Crystal  Case  Theory  Remark  Initial-state Bader charge of Ir (no core hole) [e]  q_Bader(Ir) with the core hole (hole charge included) [e]
bare (111)-oriented iridium surface  surface Ir atom (bonded to 9 Ir, and to N of the adsorbate; 0.1 Å above the adsorbate-free surface's top heavy atom) beside reacted SiMe3(NHSiMe3) (split into C4H13NSi2 (on Ir) and 2 × CH3 (on Ir)), 0.98 nm⁻² coverage  r2SCAN on r2SCAN+rVV10 geometries  other products may be lower  0.08  -0.07